* Hf4RhZn in P4/mmm: r2SCAN meta-GGA ħω_p 4.03 eV, √⟨v_F²⟩ 4.63 ×10⁵ m/s, ρ_0 × λ 14.5 ×10⁻¹⁶ Ω m², lowest plasma frequency ω_p 2.99 eV, largest principal value of ω_p 4.46 eV, ρλ along the most favorable axis 12.1 ×10⁻¹⁶ Ω m²
* YbMg2Bi2 in #164: r²SCAN+rVV10 ħω_p 0.40 eV, √⟨v_F²⟩ 1.90 ×10⁵ m/s, ρ_0 × λ 781 ×10⁻¹⁶ Ω m², lowest plasma frequency ω_p 0.23 eV, largest principal value of ω_p 0.46 eV, ρλ along the most favorable axis 636 ×10⁻¹⁶ Ω m²
* LaMg4Ag in #189: r2SCAN meta-GGA ħω_p 3.15 eV, √⟨v_F²⟩ 3.89 ×10⁵ m/s, ρ_0 × λ 20.7 ×10⁻¹⁶ Ω m², lowest plasma frequency ω_p 2.27 eV, largest principal value of ω_p 4.41 eV, ρλ along the most favorable axis 10.8 ×10⁻¹⁶ Ω m²
* LiNpRh2 in #123: r2SCAN meta-GGA ħω_p 3.66 eV, √⟨v_F²⟩ 3.64 ×10⁵ m/s, ρ_0 × λ 15.9 ×10⁻¹⁶ Ω m², lowest plasma frequency ω_p 3.15 eV, largest principal value of ω_p 3.89 eV, ρλ along the most favorable axis 13.8 ×10⁻¹⁶ Ω m²
* La2Co in #166: r2SCAN meta-GGA ħω_p 4.32 eV, √⟨v_F²⟩ 4.34 ×10⁵ m/s, ρ_0 × λ 12.3 ×10⁻¹⁶ Ω m², lowest plasma frequency ω_p 3.58 eV, largest principal value of ω_p 4.65 eV, ρλ along the most favorable axis 10.7 ×10⁻¹⁶ Ω m²
* Ca2Pt2Ag in #15: r2SCAN meta-GGA ħω_p 3.63 eV, √⟨v_F²⟩ 6.06 ×10⁵ m/s, ρ_0 × λ 23.9 ×10⁻¹⁶ Ω m², lowest plasma frequency ω_p 2.99 eV, largest principal value of ω_p 4.09 eV, ρλ along the most favorable axis 19.9 ×10⁻¹⁶ Ω m²
* La4MgNi in #216: r2SCAN meta-GGA ħω_p 1.41 eV, √⟨v_F²⟩ 1.58 ×10⁵ m/s, ρ_0 × λ 42.9 ×10⁻¹⁶ Ω m²
* Ti2MnSi2 in #71: r2SCAN meta-GGA ħω_p 2.08 eV, √⟨v_F²⟩ 2.91 ×10⁵ m/s, ρ_0 × λ 35.0 ×10⁻¹⁶ Ω m², lowest plasma frequency ω_p 1.76 eV, largest principal value of ω_p 2.35 eV, ρλ along the most favorable axis 25.7 ×10⁻¹⁶ Ω m²
* Co3AlO6 in C2/m: r²SCAN+U ħω_p 0.72 eV, √⟨v_F²⟩ 1.29 ×10⁵ m/s, ρ_0 × λ 130 ×10⁻¹⁶ Ω m², lowest plasma frequency ω_p 0.21 eV, largest principal value of ω_p 1.02 eV, ρλ along the most favorable axis 66.0 ×10⁻¹⁶ Ω m²
* Y4IrPd2 in #166: r2SCAN meta-GGA ħω_p 3.60 eV, √⟨v_F²⟩ 5.51 ×10⁵ m/s, ρ_0 × λ 21.7 ×10⁻¹⁶ Ω m², lowest plasma frequency ω_p 3.29 eV, largest principal value of ω_p 3.75 eV, ρλ along the most favorable axis 20.2 ×10⁻¹⁶ Ω m²
* Y2Pd3AgAl4 in #115: r2SCAN meta-GGA ħω_p 5.07 eV, √⟨v_F²⟩ 5.26 ×10⁵ m/s, ρ_0 × λ 11.0 ×10⁻¹⁶ Ω m², lowest plasma frequency ω_p 3.81 eV, largest principal value of ω_p 5.59 eV, ρλ along the most favorable axis 9.14 ×10⁻¹⁶ Ω m²
* Nb2NiGe2 in #12: r2SCAN meta-GGA ħω_p 2.15 eV, √⟨v_F²⟩ 3.75 ×10⁵ m/s, ρ_0 × λ 42.0 ×10⁻¹⁶ Ω m², lowest plasma frequency ω_p 2.08 eV, largest principal value of ω_p 2.26 eV, ρλ along the most favorable axis 39.1 ×10⁻¹⁶ Ω m²
* MoCoIr2 in #63: r2SCAN meta-GGA ħω_p 3.27 eV, √⟨v_F²⟩ 3.27 ×10⁵ m/s, ρ_0 × λ 16.2 ×10⁻¹⁶ Ω m², lowest plasma frequency ω_p 3.24 eV, largest principal value of ω_p 3.31 eV, ρλ along the most favorable axis 15.9 ×10⁻¹⁶ Ω m²
* PdAu2In2 in R-3m: r2SCAN meta-GGA ħω_p 8.06 eV, √⟨v_F²⟩ 13.4 ×10⁵ m/s, ρ_0 × λ 10.3 ×10⁻¹⁶ Ω m², lowest plasma frequency ω_p 7.14 eV, largest principal value of ω_p 8.48 eV, ρλ along the most favorable axis 9.35 ×10⁻¹⁶ Ω m²
* CaLa3Pt8 in #160: r2SCAN meta-GGA ħω_p 3.22 eV, √⟨v_F²⟩ 3.88 ×10⁵ m/s, ρ_0 × λ 19.3 ×10⁻¹⁶ Ω m², lowest plasma frequency ω_p 3.17 eV, largest principal value of ω_p 3.30 eV, ρλ along the most favorable axis 18.5 ×10⁻¹⁶ Ω m²
* MnCrVS4 in #8: r2SCAN meta-GGA ħω_p 0.25 eV, √⟨v_F²⟩ 1.04 ×10⁵ m/s, ρ_0 × λ 886 ×10⁻¹⁶ Ω m², lowest plasma frequency ω_p 0.22 eV, largest principal value of ω_p 0.29 eV, ρλ along the most favorable axis 714 ×10⁻¹⁶ Ω m²
* LaRh6Ge4 in #187: r2SCAN meta-GGA ħω_p 3.15 eV, √⟨v_F²⟩ 4.18 ×10⁵ m/s, ρ_0 × λ 22.5 ×10⁻¹⁶ Ω m², lowest plasma frequency ω_p 2.92 eV, largest principal value of ω_p 3.56 eV, ρλ along the most favorable axis 18.3 ×10⁻¹⁶ Ω m²
* LaMg3Ir2 in C2/m: r2SCAN meta-GGA ħω_p 2.85 eV, √⟨v_F²⟩ 4.16 ×10⁵ m/s, ρ_0 × λ 27.7 ×10⁻¹⁶ Ω m², lowest plasma frequency ω_p 2.41 eV, largest principal value of ω_p 3.37 eV, ρλ along the most favorable axis 19.7 ×10⁻¹⁶ Ω m²
* La3Ni3Al in #63: r2SCAN meta-GGA ħω_p 2.81 eV, √⟨v_F²⟩ 2.85 ×10⁵ m/s, ρ_0 × λ 18.9 ×10⁻¹⁶ Ω m², lowest plasma frequency ω_p 2.50 eV, largest principal value of ω_p 3.24 eV, ρλ along the most favorable axis 14.8 ×10⁻¹⁶ Ω m²
* BaMgSnSb2 in #36: r²SCAN+rVV10 ħω_p 1.38 eV, √⟨v_F²⟩ 5.39 ×10⁵ m/s, ρ_0 × λ 146 ×10⁻¹⁶ Ω m², lowest plasma frequency ω_p 0.85 eV, largest principal value of ω_p 1.77 eV, ρλ along the most favorable axis 104 ×10⁻¹⁶ Ω m²
* NbPdSi in #11: r2SCAN meta-GGA ħω_p 2.03 eV, √⟨v_F²⟩ 2.20 ×10⁵ m/s, ρ_0 × λ 28.4 ×10⁻¹⁶ Ω m², lowest plasma frequency ω_p 1.76 eV, largest principal value of ω_p 2.20 eV, ρλ along the most favorable axis 23.3 ×10⁻¹⁶ Ω m²
* La4Sn2C in #139: r2SCAN meta-GGA ħω_p 0.94 eV, √⟨v_F²⟩ 3.21 ×10⁵ m/s, ρ_0 × λ 193 ×10⁻¹⁶ Ω m², lowest plasma frequency ω_p 0.88 eV, largest principal value of ω_p 1.07 eV, ρλ along the most favorable axis 163 ×10⁻¹⁶ Ω m²
* AgTeSe2 in #123: r²SCAN+rVV10 ħω_p 6.50 eV, √⟨v_F²⟩ 8.39 ×10⁵ m/s, ρ_0 × λ 12.1 ×10⁻¹⁶ Ω m², lowest plasma frequency ω_p 5.90 eV, largest principal value of ω_p 6.77 eV, ρλ along the most favorable axis 11.0 ×10⁻¹⁶ Ω m²
* LaPd2Ge3 in #139: r2SCAN meta-GGA ħω_p 4.24 eV, √⟨v_F²⟩ 5.44 ×10⁵ m/s, ρ_0 × λ 15.7 ×10⁻¹⁶ Ω m², lowest plasma frequency ω_p 2.59 eV, largest principal value of ω_p 4.86 eV, ρλ along the most favorable axis 12.1 ×10⁻¹⁶ Ω m²